Fe3PtB4 (Pm) / BLYP (remark: doubtful: it includes the strain energy of another functional's geometry) / formation energy: -0.01 eV/atom
CdO6Rb2SSe (R-3m, #166) / WC / calculated band gap: 3.21 eV
Al5As3P2 (Imm2, #44) / GFN1-xTB (tight binding) / bulk modulus: 68 GPa
PtS4Zr (C2/m, #12) / PET-OMat-S+D3(BJ) (machine-learned potential) / volume: 20.1 Å³/atom